First-principles data

| Compound | Case | Method | Remark | Theoretical band gap [eV] |
|---|---|---|---|---|
| Ca4Zr3O10 member of the Ruddlesden-Popper homologous series | P21/c phase, (001) film, biaxial strain of -2% | HSE06 on r2SCAN+rVV10 geometries | not checked against measurements; the Ruddlesden-Popper cell can't hold tilts that may lower it | 5.8 |